With r2SCAN+rVV10, we obtain for BaSeF (C2/m) a density of states effective mass for electrons of 3.5 m₀, an effective DOS N$_c$ (T = 300 K) of 1.6e+20 per cm³, an energy difference between the first and second conduction bands of 2.00 eV, a valence-band hole effective mass of 2.6 m₀, a hole density-of-states effective mass of 6.7 m₀ and an effective density of states at the valence band edge at room temperature of 4.4e+20 per cm³. Calculations on CaTaBO5 (C2/c) with DFT (r2SCAN) yield a density of states effective mass for electrons of 1.8 m₀, an effective DOS N$_c$ (T = 300 K) of 6.2e+19 per cm³, an energy difference between the first and second conduction bands of 0.58 eV, a valence-band hole effective mass of 3.3 m₀, a hole density-of-states effective mass of 5.1 m₀ and an effective density of states at the valence band edge at room temperature of 2.9e+20 per cm³.